Simulation summary

LaMn2Si (R3m) by r2SCAN meta-GGA → Bader volume averaged over La sites 24.4 Å³, Bader volume averaged over Mn sites 17.5 Å³, Bader volume averaged over Si sites 23.6 Å³
tetragonal LaRuGeN (P4/nmm) by HSE06 hybrid DFT → computed bandgap 0.00 eV